DFT results

Formula & Space group & System & Functional & Remark & Result \\
\hline
Zn segregant at the coincidence interface between Cu(111) and β-Si3N4(0001) & - & one solute atom per 0.50 nm², matched at 9:1 surface cells, rotated by 0°, Si3N4 strained by -0.3% and -0.3% & RPBE & the same calculation in r2SCAN missed its lab check; an idealized interface, with no sites tried inside the Si3N4; the conductor would break within itself first; the fracture surfaces are metastable; includes a transfer of charge that parted faces wouldn't have & free-surface minus interface segregation energy per solute atom (Rice-Wang, negative = embrittling), with the solute on the Si3N4 fracture surface 0.01 eV \\
an adlayer of NH on Ru/Si-terminated CsCl-type RuSi(110) & - & 0.97 nm² cell & RPBE//rev-vdW-DF2 & not checked against measurements; the surface itself rearranges & adsorbate formation energy averaged over the layer, 10.3 nm⁻², with chemical potentials set by NH3(g) and H2(g) 0.44 eV; adsorbate formation energy averaged over the layer, 12.3 nm⁻², with chemical potentials set by NH3(g) and H2(g) 0.57 eV; adsorbate formation energy averaged over the layer, 14.4 nm⁻², with chemical potentials set by NH3(g) and H2(g) 0.76 eV; adsorbate formation energy averaged over the layer, 16.5 nm⁻², with chemical potentials set by NH3(g) and H2(g) 0.92 eV \\
La-doped β-Ga2O3 (C2/m, 4.17% of Ga sites substituted, 1.6×10²¹ cm⁻³) & - & periodic array of neutral dopants, site beside 6 O, at the undoped r2SCAN lattice, site symmetry m, no spin-orbit coupling & r2SCAN & not checked against measurements & valence-band shift ΔE_v relative to the undoped crystal, aligned at the host cores -0.010 eV; unfolded weight at the valence band edge E_v 83 %; fraction of the valence band edge state on lanthanum 0.6 %; CBM energy of the doped crystal relative to the pristine CBM, after alignment at the host cores 0.170 eV; remaining spectral weight at the bottom of the conduction band 90 %; atom-projected weight of La at the conduction band edge E_C 0.5 % \\
tetragonal (P42/nmc) ZrO2 with uncompensated O vacancies on 3.12% of the O sites & - & clamped to the polar phase's (001) plane at -2% biaxial strain, in its own lowest orientation, Zr32O62 cell & r2SCAN+rVV10 & this method missed its lab check & one third of the trace of the static dielectric tensor at fixed strain 39.4; out-of-plane static permittivity at fixed strain, fourfold axis in plane 53.2; minimum principal value of the static relative permittivity tensor at fixed strain 18.6; intermediate principal low-frequency dielectric constant at constant strain, ionic plus electronic 46.0; ε_max^S (static, largest principal value) 53.5 \\
α-quartz silicon(IV) oxide & P3_221, trigonal & B–Li defect pair (B_Si–Li_i), charge 0, C1 but nearly C2 symmetry, atom: the defect's B, with 4 O and 1 Li as neighbours & r2SCAN & - & Einstein frequency along the stiffest axis (all other atoms fixed) 917 1/cm; Einstein wavenumber along the intermediate principal axis (all other atoms fixed) 831 1/cm; single-atom vibrational frequency in the softest direction with all other atoms frozen 730 1/cm \\
amorphous InGaZnO_x (In/Ga/Zn molar ratio 1/3/6) & - & O atom (neighbours Ga at 1.84 Å (which has 3 O), Ga at 1.85 Å (4 O), Zn at 1.96 Å (4 O); 3.06 Å from the defect) at an O vacancy (charge +1; the missing O was bonded to 2 Ga and 2 Zn; nearest metals Ga at 1.9 Å, Zn at 2.4 Å, Zn at 2.4 Å, Ga at 2.7 Å and Ga at 3.5 Å) & r2SCAN & not checked against measurements; a learned potential made the glass; this form is never the stable one in HSE06 & contact hyperfine parameter for O-17 -40.0 MHz; ¹⁷O hyperfine tensor eigenvalue closest to zero -25.9 MHz; intermediate-magnitude principal value of the ¹⁷O hyperfine tensor -26.1 MHz; largest-magnitude principal component of the oxygen-17 hyperfine interaction -68.0 MHz \\
reaction Ru(EtCp)(dmpd)* → Ru(cyclo[C(CHCH3)CHCHCHCH])(dmpd)* + H* on Ru(0001) precovered with 1.3 (EtCp) per nm² & - & 1.59 nm² cell, dmpd: 2,4-dimethylpentadienyl & RPBE//rev-vdW-DF2 & any barrier to entering the layer is left out & transition-state energy relative to the gas-phase reactant 1.77 eV \\
reaction Ir(cyclo[CH2CHCHCHCHCH])(MeCp)* → Ir(MeCp)* + cyclo[CH2CHCHCHCHCH]* on Ir(111) & - & - & optB88-vdW//rev-vdW-DF2 & this method puts whole depositions too far uphill & reaction energy with each species adsorbed separately -0.82 eV \\
B in place of one Co atom 4.3 Å below the Co/Si-terminated CoSi(100) surface & - & B relaxes off the site & rev-vdW-DF2 & this method missed its lab check on pure metals; the clean slab may be magnetic & substitution energy of B for Co (B referenced to gas-phase BH3 minus 3/2 H2, Co to ferromagnetic bulk Co) 2.24 eV \\
Si–N bond-breaking reaction between H3PO4 and Si(NH2)3-NHSiF3 (silicon nitride in the cluster approximation) under aqueous conditions & - & 3 further explicit waters, etchant at 1 mol/L, associative path & LC-ωPBE-D3(BJ)/SMD//B3LYP-D4 & this method missed its lab check & free energy of adduct intermediate IM3 with respect to the isolated reactants at 25 °C -14.6 kJ/mol; G(TS4) − G(separated reactants) for Si-N cleavage at 25 °C -8.5 kJ/mol; ΔG of the product complex vs. separated reactants (25 °C) -60.9 kJ/mol \\
wurtzite Al0.67Sc0.33N containing 8.33 at.% boron relative to total cations & - & (0001) film at +1% biaxial strain, one quasi-random Al28Sc16B4N48 cell & r2SCAN+rVV10 & - & Al effective coordination number 4.0; mean bond length of aluminum atoms 1.909 Å; Sc effective coordination number 4.1; mean bond length of scandium atoms 2.099 Å; B effective coordination number 2.9; mean bond length of boron atoms 1.512 Å \\
gas-phase reaction GeH3(tBu) → GeH2 + isobutane & - & - & ωB97M-V//PBE0-D3(BJ) & this method missed its lab check & single-step barrier height in enthalpy at 298 K 249.3 kJ/mol; single-step barrier height in Gibbs free energy at 298 K and 1 bar 245 kJ/mol; single-step barrier height in Gibbs free energy at 500 K and 1 bar 243 kJ/mol; single-step barrier height in Gibbs free energy at 700 K and 1 bar 241 kJ/mol \\